We ran Stillinger-Weber (force field) on HgSSe2Zn2 (space group Cm, #8) and found that its lowest Γ-point phonon frequency excluding acoustic modes (imaginary reported as negative) is 71.67 cm^-1.

We ran GGA-PBEsol on Al4CuIr5 (space group P4/mmm, #123) (at the lattice parameters of Ni5CuAl4) and found that its calculated energy band gap is 0.0 eV.

We ran PET-OMat-S (machine-learned potential) on As4Hf3 (space group I-43d, #220) and found that its bulk elastic modulus is 120 GPa.

When BaAsH (space group P21/m) is calculated with PBEsol0+SOC, the Debye temperature Θ_D from the average sound velocity is 228.9 K.

When Cd3Mn3S2Se4 (space group P-3m1, #164) is calculated with PET-OMat-S (machine-learned potential) (remark: not the ground state), the Voigt–Reuss–Hill shear modulus is 30.13 GPa, the VRH-averaged elastic modulus E is 77.54 GPa, the C11 is 100.3 GPa, the C12 is 39.27 GPa, the C13 is 40.89 GPa and the C33 is 102.4 GPa.

We ran r²SCAN on ordered In0.25Ga0.75As0.25Sb0.75 (space group R3m, #160) ((0001) in-plane biaxial strain of -3%) and found that its unit-cell parameter a is 4.203 angstrom, its cell length c is 43.25 angstrom, its calculated density is 5.753 g/cm^3, its average distance from each atom to its closest neighbor is 2.577 angstrom, its smallest first-neighbour distance of arsenic is 2.456 angstrom and its longest As–X distance (X = first-shell neighbor) is 2.538 angstrom.

When S3SnTeZr (space group P3m1, #156) is calculated with r2SCAN+rVV10, the V/N is 25 Å³/atom.

We ran GGA-PBEsol on Sc2In2AlN5 (space group C2/m) and found that its bulk elastic modulus is 201 GPa.